First-principles data

r2SCAN+rVV10 run on orthorhombic ordered TlI0.5Br0.5 [Pmma, no. 51] (remark: or more) finished: highest hole effective mass in any crystal direction = 50 mₑ
r2SCAN run on tetragonal rubidium tetraperoxoniobate [I-42m, no. 121] finished: ε_∞ (r2SCAN) = 2.67
r2SCAN run on monoclinic Al3AsSeS2 [Pm, no. 6], gap: HSE06, wavelength: 589, thickness: 500 finished: theoretical Kane energy at the minimum direct band gap = 0.10 eV
PBEsol, harmonic run on triclinic RbNbBrCl5 [P1, no. 1], element: Rb finished: wavenumber of the softest Γ-point optical mode from DFT-PBEsol (negative when imaginary) = 29 cm⁻¹, highest zone-centre vibrational frequency in PBEsol neglecting LO–TO splitting = 349 cm⁻¹, min ω_ph(q) over cell-doubling q (PBEsol, < 0 if imaginary) = 15 cm⁻¹, GGA-PBEsol frequency of the leading phonon instability (negative, 0 if absent) = 0 cm⁻¹, maximum phonon frequency (PBEsol) = 374 cm⁻¹, PBEsol mean phonon frequency ⟨ω⟩ = 141 cm⁻¹